First-principles data

Task: estimate the DFT-r2SCAN result for scandium hafnium nitride (Sc3HfN4) [No. 139].
Answer: signed spin polarisation of the current (majority +, minority −) 0.00 %, minimum directional plasma frequency 4.77 eV, maximum plasma frequency over all directions 5.26 eV, product of bulk resistivity and electron mean free path 16.7 10⁻¹⁶ Ω m², resistivity times electron mean free path along the axis where the product is smallest 15.9 10⁻¹⁶ Ω m² and ρ × λ (worst-case axis) 18.6 10⁻¹⁶ Ω m²

Task: estimate the DFT-r2SCAN result for Y4Co3Ga16 [P4/mmm].
Answer: crystal density 6.95 g/cm3, energy above the convex hull of competing phases -10 meV/atom, cohesive energy per atom 3.82 eV atom⁻¹ and density of states at the Fermi energy 0.16 per eV per atom

Task: estimate the r2SCAN+rVV10 result for CuSiSe [No. 164].
Answer: net magnetic moment μ 0.00 μB/atom

Task: estimate the DFT-HSE06 result for ScTi(BO3)2 [No. 13].
Answer: calculated direct gap E_g^dir 2.88 eV, crystal density 3.60 g/cm3 and energy above the convex hull of competing phases -7 meV/atom